Computed values

Formula & Space group & Functional & Remark & Energy of mixing from Ni4Zn3Ge and Ni4Hg3Ge in the I4/mmm structure [meV/atom] \\
\hline
nickel zinc mercury germanide (Ni$_8$Zn$_3$Hg$_3$Ge$_2$) & Amm2 & PET-OMat-S (machine-learned potential) & doubtful: the cell and its end members may not have kept one structure & 50.88 \\